r2SCAN meta-GGA run on rhombohedral Sc4Pd2AuGa (space group R-3m, #166) finished: real part of the dielectric function at 633 nm = -1.6, dielectric loss factor ε″ at 633 nm wavelength = 8.1
r2SCAN meta-GGA run on CaYPdAg (space group F-43m) finished: real part of the dielectric function at 633 nm = -7.2, dielectric loss factor ε″ at 633 nm wavelength = 8.8
r2SCAN meta-GGA run on orthorhombic Er4Ni13C4 (space group Cmmm, #65) finished: real part of the dielectric function at 633 nm = -0.86, dielectric loss factor ε″ at 633 nm wavelength = 20
r2SCAN meta-GGA run on tetragonal BaMgInSn2 (space group I-4m2, #119) finished: real part of the dielectric function at 633 nm = 6.3, dielectric loss factor ε″ at 633 nm wavelength = 25
r2SCAN meta-GGA run on PaC (space group Fm-3m) finished: real part of the dielectric function at 633 nm = 3.5, dielectric loss factor ε″ at 633 nm wavelength = 9.6
r2SCAN meta-GGA run on orthorhombic Mg2AgIn3 (space group Pmm2, #25) finished: real part of the dielectric function at 633 nm = -25, dielectric loss factor ε″ at 633 nm wavelength = 15
r2SCAN meta-GGA run on tetragonal Y4ZrP5 (space group I4/mmm, #139) finished: real part of the dielectric function at 633 nm = 8.1, dielectric loss factor ε″ at 633 nm wavelength = 11
r2SCAN meta-GGA run on monoclinic La2Pt6Sb (space group C2/m, #12) finished: real part of the dielectric function at 633 nm = -1.4, dielectric loss factor ε″ at 633 nm wavelength = 20
r2SCAN meta-GGA run on tetragonal Cu2AgAu9 (space group P4/mmm, #123) finished: real part of the dielectric function at 633 nm = -9.8, dielectric loss factor ε″ at 633 nm wavelength = 4.0
r2SCAN meta-GGA run on tetragonal ZrPd7Ga2 (space group I4/mmm, #139) finished: real part of the dielectric function at 633 nm = 4.8, dielectric loss factor ε″ at 633 nm wavelength = 34
r2SCAN meta-GGA run on tetragonal Cu2Zn (space group I41/amd, #141) finished: real part of the dielectric function at 633 nm = -16, dielectric loss factor ε″ at 633 nm wavelength = 2.9
r2SCAN meta-GGA run on tetragonal Ge (space group I4/mmm, #139) finished: real part of the dielectric function at 633 nm = 21, dielectric loss factor ε″ at 633 nm wavelength = 4.8
r2SCAN meta-GGA run on Nb2Se2S (space group P21/m) finished: real part of the dielectric function at 633 nm = 10, dielectric loss factor ε″ at 633 nm wavelength = 9.4
r2SCAN meta-GGA run on tetragonal ScZr2Ru (space group P4mm, #99) finished: real part of the dielectric function at 633 nm = -1.8, dielectric loss factor ε″ at 633 nm wavelength = 18
r2SCAN meta-GGA run on orthorhombic Fe5Si (space group Cmmm, #65) finished: real part of the dielectric function at 633 nm = -3.7, dielectric loss factor ε″ at 633 nm wavelength = 20
r2SCAN meta-GGA run on Ca3La2Ru2 (space group C2/m) finished: real part of the dielectric function at 633 nm = -2.2, dielectric loss factor ε″ at 633 nm wavelength = 17
r2SCAN meta-GGA run on orthorhombic AuSn2 (space group Pnnm, #58) finished: real part of the dielectric function at 633 nm = -13, dielectric loss factor ε″ at 633 nm wavelength = 39
r2SCAN meta-GGA run on MgZnGa2 (space group Cmcm) finished: real part of the dielectric function at 633 nm = -18, dielectric loss factor ε″ at 633 nm wavelength = 42
r2SCAN meta-GGA run on Mg12RhCu6 (space group Im-3) finished: real part of the dielectric function at 633 nm = -22, dielectric loss factor ε″ at 633 nm wavelength = 16
r2SCAN+rVV10 run on orthorhombic La4SnTe2S (space group Imma, #74) finished: real part of the dielectric function at 633 nm = 4.2, dielectric loss factor ε″ at 633 nm wavelength = 7.8
r2SCAN meta-GGA run on trigonal Sc2MgZn3 (space group P-3m1, #164) finished: real part of the dielectric function at 633 nm = 0.46, dielectric loss factor ε″ at 633 nm wavelength = 14
r2SCAN meta-GGA run on Ir2Ga9 (space group Pc) finished: real part of the dielectric function at 633 nm = 10, dielectric loss factor ε″ at 633 nm wavelength = 29
r2SCAN meta-GGA run on tetragonal Pd5SiBi (space group P4/mmm, #123) finished: real part of the dielectric function at 633 nm = -6.4, dielectric loss factor ε″ at 633 nm wavelength = 22
r2SCAN meta-GGA run on hexagonal V4AlGeC2 (space group P-6m2, #187) finished: real part of the dielectric function at 633 nm = 3.7, dielectric loss factor ε″ at 633 nm wavelength = 17